DFT results

At the DFT (r2SCAN) level, monoclinic Ag-In compound Ag$_{11}$In$_9$ (#10) shows a Bader volume averaged over Ag sites of 19.5 Å^3 and a Bader volume averaged over In sites of 22.2 Å^3.

At the r2SCAN+rVV10 level, C30H18N10PtS6 (P-1) shows an electron occupation of the 5d subshell per platinum atom of 8.4, a Pt 5d-band center vs. VBM (occupied states) of -3.79 eV, an electron occupation of the 2p subshell per carbon atom of 2.6, a C 2p-band center vs. VBM (occupied states) of -4.83 eV, an electron occupation of the 2p subshell per nitrogen atom of 3.5 and a N 2p-band center vs. VBM (occupied states) of -3.60 eV.